| Formula | Symmetry | System | Functional | Remark | Mode frequency (harmonic) [cm^-1] | Localised-mode wavenumber in the harmonic approximation for ¹⁵N rather than ¹⁴N on the defect's N site [cm^-1] | ¹⁸O-labelled mode wavenumber in the harmonic approximation (label replacing one ¹⁶O at 1.48 Å from the N of the defect) [cm^-1] |
|---|---|---|---|---|---|---|---|
| monoclinic HfO2 | P2_1/c | nearest-neighbor N_i–H_i pair, charge 0, C1 symmetry, local vibrational mode: the 4th highest of 4, mainly a stretch of O-N | r2SCAN meta-GGA | its lab check passed, but had no case like this | 902 | 887 | 878 |